Formula & Symmetry & Method & Theoretical density [g cm⁻³] & Formation energy with respect to competing phases [meV/atom] & Cohesion energy [eV atom⁻¹] & measured \\
\hline
Zn3(PO4)2 & P21/c & DFT-r2SCAN & 4.41 & 18 & 4.72 & Zn3(PO4)2 (monoclinic, C2/c): density 3.83 g/cm³ \\